First-principles data

amorphous SiOCN containing 11 atomic percent hydrogen (modeled as Si40O40N18C10H14), reaction Si-N + HBr → Si-Br + H-N of one molecule with one Si-N bond, for a representative 1.74 Å Si–N bond, attacked Si coordinated by 3 O and 1 N, leaving N by 1 H and 2 Si at 107° and 139° to the bond by PBE0-D3(BJ) on r2SCAN+rVV10 geometries (remark: not checked against measurements; the glass is a bond-switching model) => initial-state energy (molecule next to the bond) referenced to the free gas and the bare glass -0.51 eV
amorphous SiO2 surface model (OH coverage = 4.1 nm⁻²), band of the symmetric C-H stretch of CH2 bonded to C and N (the lower in wavenumber of 2 such; one mode per cell) at the reacting site before the step (O)2Hf(NEtMe)2* + H2O → (O)2Hf(NEtMe)(OH)* + HNEtMe (earlier: Hf(NEtMe)4 binds at O-H and loses NEtMe as HNEtMe, then the grafted group loses NEtMe as HNEtMe to another O-H), 1.5 nm² per periodic cell by rev-vdW-DF2 (remark: not checked against measurements; one small patch, and a learned potential made the glass) => infrared band strength per cell for out-of-plane polarisation 37 km/mol
ZrN (zirconium mononitride) [Fm-3m], B bound to the N vacancy, B coordinated by 6 Zr by RPBE on rescaled r2SCAN geometries (remark: not checked against measurements) => interstitial B–vacancy binding energy without zero-point correction (positive = attractive) 4.31 eV, trapping energy of interstitial boron at the vacancy (positive if trapping is favourable, including r2SCAN zero-point energy) 4.32 eV
TiO2 (titania) [I41/amd], anatase structure, shear on the (011) plane along [100], all other stress components relaxed by DFT-PBEsol (remark: not checked against measurements) => shear strain (engineering) at peak stress 13.1 %
NiSi [Pnma], free-standing 1.28 nm thick (100) film, 20 atomic layers, both faces Si-terminated and cut 0.87 Å above the next Ni layer, with 5.4 H atoms/nm² adsorbed in an ordered layer on the top face by RPBE on rescaled r2SCAN geometries (remark: this method missed its lab check on elements' work functions) => work function Φ averaged over both faces 4.75 eV
WPt2 [Immm] by DFT-PBEsol => unit-cell parameter a 2.7607 Å, b-axis lattice constant 3.9381 Å, cell length c 8.2623 Å
reaction Ti(CH3CH(CH2)O)(CH3CH(CH3)O)3* → Ti(CH3CH(CH3)O)3* + CH3CH(CH2)O* on Si/Ti-terminated C54-TiSi2(131) (axes a < b < c) by harmonic transition-state theory on rev-vdW-DF2 (remark: this method missed its lab check on barriers; the saddle has no imaginary mode on a rigid slab) => log10(kf/s⁻¹) at 200 °C 11.4, log10(kf/s⁻¹) at 300 °C 11.6, log10(kf/s⁻¹) at 400 °C 11.8, log10 kb (s⁻¹ per site, unit coverages) at 300 °C -2.4
the reactant complex of the gas-phase abstraction Si(CH3)3(N(CH3)2) + Br → Si(CH3)3(N(CH2)(CH3)) + HBr, doublet by r2SCAN-D4//ωB97X-D3(BJ) (remark: not checked against measurements) => relative enthalpy ΔH at 298 K (isolated reactants taken as zero) -92.6 kJ mol⁻¹
amorphous In-Ga oxide (In:Ga = 2:1), In atom (with a share of the trapped electrons; neighbours O at 2.18, 2.24, 2.25 and 2.36 Å; nearest metal In at 3.08 Å; 1.6 Å from the defect) at an O vacancy holding one H (charge -1; as H on metal; the missing O was bonded to 2 In and 2 Ga; nearest metals In at 1.6 Å, In at 2.0 Å, Ga at 2.2 Å, Ga at 3.0 Å and Ga at 3.3 Å) by HSE06 ΔSCF on r2SCAN geometries (remark: not checked against measurements; a learned potential made the glass; it may ionize in a larger cell; metals trap two of the electrons, and in HSE06 such forms are almost never as stable as charge +1; includes a lasting rearrangement of the glass; without the cell's charged background, about 0.2 eV higher per unit of positive charge) => In 3d binding energy relative to the average for indium in the defect-free film -0.85 eV
cubic indium sesquioxide, Ga on the In site complexed with interstitial O (Ga_In–O_i), charge +1, spin 1/2, on the In site with 6 O at a mean 2.19 Å, about C1 symmetry, nucleus: Ga with 6 O at 1.90 to 2.21 Å, part of the defect, 2.01 Å from the atom with the most spin by DD-PBE0 on HSE06 geometries => ⁶⁹Ga quadrupole coupling constant 26.1 MHz, integrated spin magnetization in the atom's Voronoi volume -0.005 electrons
clean GaAs(110) surface, reaction AsH2C(CH3)3(g) → AsHC(CH3)3* + H* (dissociative adsorption; AsHC(CH3)3 goes to the Ga atom and H to the As atom) at two top atoms that face each other across a trough (bare Ga and bare As), in-plane supercell area 1.35 nm² by r2SCAN+rVV10 (remark: not checked against measurements) => adsorption energy prior to reaction, negative for binding -1.02 eV, reaction energy relative to the separated reactants -0.52 eV
elementary step HCOOH* → COOH* + H* on Ru(0001) precovered with 1.9 cyclopentadienyl groups per nm², slab cell with a surface area of 1.59 nm² by harmonic transition-state theory on RPBE//rev-vdW-DF2 => log10(kf/s⁻¹) at 200 °C 7.6, log10(kf/s⁻¹) at 300 °C 8.4, log10(kf/s⁻¹) at 400 °C 9.0, log10 kb (s⁻¹ per site, unit coverages) at 300 °C 1.8